bare Co(0001), surface Co atom (bonded to H and 9 Co; level with the adsorbate-free surface's top heavy atom; one of 3 alike) beside the adsorbed product of the step SiHMe3 → SiMe3* + H*, coverage 1.19 per nm²; r²SCAN on r²SCAN+rVV10 geometries (remark: the product may have lower forms); Bader charge of Co (ground state) 0.06 e; Bader charge of Co (with the core hole, counting its charge) -0.05 e; local spin moment of Co (ground state) 1.78 μB; local spin moment of Co (with the core hole) 0.47 μB